CNSb₂Ti₄ (space group P3̄m1)
functional: PET-OMAD-S (machine-learned potential)
compression modulus: 150 GPa

CdIn₂SnN₄ (cadmium indium tin nitride) (space group I4̄2m)
functional: TASK
remark: doubtful: the gap is so narrow that the bands may be inverted
electron effective mass m*: 0.04 m_0